Simulation summary

| Crystal | Space group | Case | Method | Remark | Result |
|---|---|---|---|---|---|
| amorphous Ga-Zn mixed oxide with a molar Ga-to-Zn ratio of 5:1 | - | Ga atom (bonded to 4 O; 2.88 Å from the defect) at an O vacancy with one H 2.4 Å away (charge -1; as H on metal; the missing O was bonded to 2 Ga and 1 Zn; the metals nearest to the vacant site are Ga at 1.5 Å, Zn at 1.7 Å, Ga at 2.1 Å, Ga at 2.6 Å and Ga at 2.9 Å) | r2SCAN | not checked against measurements; a learned potential made the glass; metals trap two of the electrons; without the cell's charged background, about 0.2 eV higher per unit of positive charge; with the core hole its sign may differ | initial-state Ga 1s binding energy relative to the average for gallium in the defect-free film 0.27 eV; initial-state Ga 1s core-level binding energy shift relative to the same atom in the defect-free structure 0.24 eV |
| InGaAs2 | - | recoiling In atom, CuAu-ordered zinc blende structure, bonded to 4 As, 144-atom cell at 0 K, kicked along [0.59 -0.24 1], 47° from pointing at a bonded neighbour, on a line that passes 1.1 Å from the As atom 4.7 Å ahead | r2SCAN molecular dynamics | - | highest kinetic energy reached by any atom except the primary knock-on atom after a recoil of 6.91 eV 2.2 eV; highest kinetic energy reached by any atom except the primary knock-on atom after a recoil of 8.29 eV 1.8 eV; highest kinetic energy reached by any atom except the primary knock-on atom after a recoil of 9.95 eV 1.4 eV; highest kinetic energy reached by any atom except the primary knock-on atom after a recoil of 11.9 eV 1.4 eV; highest kinetic energy reached by any atom except the primary knock-on atom after a recoil of 13.1 eV 1.6 eV; highest kinetic energy reached by any atom except the primary knock-on atom after a recoil of 14.3 eV 2.1 eV |
| gas-phase dissociative electron attachment e⁻ + LaH(OEt)2 → LaH(OEt) + OEt⁻ | - | - | r2SCAN-D4//ωB97X-D3(BJ) | not checked against measurements | thermodynamic threshold (T = 0 K) 3.02 eV |
| amorphous In-Ga mixed oxide with a molar In-to-Ga ratio of 1:5 | - | Ga atom (bonded to 5 O; 2.84 Å from the defect) at interstitial H (charge -1; as H on metal; nearest metals Ga at 1.6 Å, Ga at 2.3 Å, Ga at 2.4 Å, Ga at 2.8 Å and Ga at 3.0 Å) | r2SCAN | such values missed their lab check; a learned potential made the glass; usually not the lowest form at this charge | ⁷¹Ga quadrupole coupling constant (C_Q) 14.7 MHz; EFG asymmetry parameter η 0.72 |
| HfO2 (amorphous) on WS2 (monolayer) | - | O atom (bonded to 2 Hf at 1.89 to 2.07 Å with an angle of 144°; 0.0 Å from the defect's centre; 2.0 Å into the amorphous HfO2 from the interface) at an O dangling bond (backed by one Hf) (charge -1; 2.0 Å into the amorphous HfO2 from the interface) in a stack | HSE06 ΔSCF on HSE06+D3(BJ) geometries | atoms' shifts narrowly missed their lab check; one small model of the interface | O 1s binding energy shift relative to the average inside the defect-free amorphous HfO2 -1.46 eV |
| the reaction Si3H8* + Br* → SiH3SiH2SiH2* + HBr* on Si-terminated NbSi2(10-12) precovered with 6.5 Br per nm² | - | 1.53 nm² cell | harmonic transition-state theory on optB88-vdW//rev-vdW-DF2 | the same calculation in rev-vdW-DF2 missed its lab check on clean surfaces' barriers; the surface itself rearranges; an adsorbed state may be short-lived; the layer rearranges into a higher form than its reference, and a lower one may exist; only an estimate, as no saddle converged | log10 of the forward rate constant in s⁻¹ at 200 °C, per site at unit coverages -11.0; log10 of the forward rate constant in s⁻¹ at 300 °C, per site at unit coverages -7.0; log10 of the forward rate constant in s⁻¹ at 400 °C, per site at unit coverages -4.3; log₁₀(k_−1/s⁻¹), reverse step, per site with θ = 1 for each reacting adsorbate, T = 300 °C -0.5 |
| cubic boron arsenide | - | molybdenum interstitial (Mo_i), neutral, 1e20 defects/cm³, 300 K, relaxation-time approximation | r2SCAN + T-matrix and Boltzmann transport | this method missed its lab check | upper cutoff frequency for 50% of the cumulative phonon thermal conductivity 1.3 THz; phonon mean free path Λ corresponding to a normalized cumulative thermal conductivity of 50% 1700 nm |
| ordered Hf0.5Zr0.5O2 | #65 | cadmium-on-zirconium substitution (Cd_Zr) | HSE06 | this charge state isn't settled | distance between Cd and its nearest neighbor O in the +2 charge state 2.11 Å; magnitude of the Cd displacement from its lattice site for defect charge +2 0.25 Å; distance between Cd and its nearest neighbor O in the +1 charge state 2.08 Å; magnitude of the Cd displacement from its lattice site for defect charge +1 0.45 Å; distance between Cd and its nearest neighbor O in the -2 charge state 2.21 Å; magnitude of the Cd displacement from its lattice site for defect charge -2 0.01 Å |
| gas-phase formation of WH3F3 and HF from WH2F4 and H2 by protonolysis | - | - | PW6B95-D3(BJ)//ωB97X-D3(BJ) | the same calculation in ωB97M-V missed its lab check on transition metals' reaction enthalpies | enthalpy change from reactants to products at 298 K 78.4 kJ/mol |
| hydroxylated (-111) surface of monoclinic HfO2 with 2.3 terminal OH/nm² and 2.3 bridging OH/nm² | - | band of the O-H stretch of hydrogen-bonded OH bonded to two Hf (2 modes per cell) at the reacting site before the step O-H* + ZrCl4 → O-ZrCl3* + HCl, 1.3 nm² cell | r2SCAN+rVV10 | such values missed their lab check in r2SCAN+rVV10 | intensity-weighted centroid of the harmonic frequencies 3113 cm⁻¹; harmonic wavenumber with deuterium substituted for hydrogen 2271 cm⁻¹ |
| O_i near the o-Hf0.5Zr0.5O2(100)/a-SiO2 interface | - | 4.8 Å into the amorphous SiO2 from interface 1, bonded to 2 Si at charge 0, bonded to 2 Si at charge -2 | r2SCAN | one site in one model; the defect moves or rebonds away from this site; its depth differs with its charge; the same calculation in HSE06 missed its lab check | defect effective U parameter centered on charge state -1 0.06 eV |
| bare GaP(110) | - | etch step *GaF + HF(g) → *GaF-F + H (on 1 P) (HF splitting its H-F bond; once the site has reacted with 1 HF), 1.25 nm² cell | rev-vdW-DF2//r2SCAN+rVV10 | not checked against measurements; other bonds change too; the product isn't quite the equation's | E(product) − E(separated reactants) -0.87 eV |